Simulation summary

ordered NiGe<sub>0.5</sub>Si<sub>0.5</sub> [#26] ((010) biaxial strain, ε = +3%) was studied in MACE-MPA-0 (machine-learned potential), where its total energy per atom referenced to zero strain equals 14.04 meV/atom and its direction-averaged in-plane stress σ<sub>ip</sub> (positive for tension) equals 5.534 GPa.
A sheet of BeSiCSe was studied in RPBE+D3+SOC, where its formation energy per atom equals 0.3 eV atom⁻¹.